Calculated properties

With RPBE//r2SCAN+rVV10, we obtain for the reaction SiH2Cl2(g) → SiH2Cl* + Cl* (dissociative adsorption; the two halves go to the two atoms of one dimer) at whichever two nearby dimer atoms give the lowest path (bare Si and bare Si) on biaxially strained (−1.5%) clean Si(001)-(2×1) (surface cell area 2.29 nm²) (remark: not checked against measurements) an adsorption energy before reaction (negative if bound) of 0.11 eV and a reaction energy (from the separated reactants to the product) of -1.48 eV.

With r2SCAN+rVV10, we obtain for the etch step (*O)2Si(OH)2 + HCl(g) → (*O)SiCl(OH)2 + *OH (HCl breaking the Si-O back bond) on α-quartz SiO2(0001) with 9.7 geminal silanols per nm² (1.44 nm² cell) (remark: not checked against measurements) an adsorption energy before reaction (negative if bound) of -0.29 eV, a reaction energy (from the separated reactants to the product) of 0.94 eV and a reaction energy (from the separated reactants to the product, at the best site found) of 0.33 eV.